Simulation summary

gas-phase ligand exchange between AlH(CH3)2 and TiCl4 to form AlH(CH3)Cl and Ti(CH3)Cl3 was studied in r2SCAN-D4//ωB97X-D3(BJ) (remark: not checked against measurements), where its reaction enthalpy at 298 K equals -6.2 kJ/mol. GaP (F-43m) with Sn on 6.25% of the Ga sites (1.5×10²¹ cm⁻³) (periodic array of neutral dopants, at the undoped r2SCAN lattice, no spin-orbit coupling) was studied in TASK on r2SCAN geometries (remark: the same calculation in HSE06 missed its lab check; the sampled k-points may miss some valleys), where its optical effective mass (undoped host with as many electrons in jellium) equals 0.395 m_e and its unscreened plasma energy (undoped host with as many electrons in jellium) equals 2.32 eV.